Calculated properties

At the HSE06 level, Ge_{Si}-Te_{Si} in diamond cubic Si (#227) shows a binding energy (positive if they attract) (Fermi level at the valence band's top) of 0.07 eV, a binding energy (positive if they attract) (Fermi level at mid-gap) of 0.07 eV, a binding energy (positive if they attract) (Fermi level at the conduction band's bottom) of 0.04 eV and a binding energy (positive if they attract) (between neutral defects) of 0.04 eV.
According to HSE06, F on O's site next to In on Hf's site in monoclinic HfO2 (P21/c) has a binding energy (positive if they attract) (Fermi level at mid-gap) of 0.55 eV, a binding energy (positive if they attract) (Fermi level at the conduction band's bottom) of 1.24 eV and a binding energy (positive if they attract) (between neutral defects) of 5.50 eV.
At the HSE06 level, N_{O}-Zn_{i} in wurtzite ZnO shows a binding energy (positive if they attract) (Fermi level at mid-gap) of 1.48 eV, a binding energy (positive if they attract) (Fermi level at the conduction band's bottom) of 1.61 eV and a binding energy (positive if they attract) (between neutral defects) of 2.75 eV.
At the r2SCAN level, La on Zr's site next to Y on Zr's site in HfZrO4 (Pc) (an ordered alloy) (remark: the host may rearrange around La_Zr–Y_Zr(+2); the host may rearrange around La_Zr(+2)) shows a binding energy (positive if they attract) (La_Zr(+2) + Y_Zr(0) → La_Zr–Y_Zr(+2)) of 0.31 eV.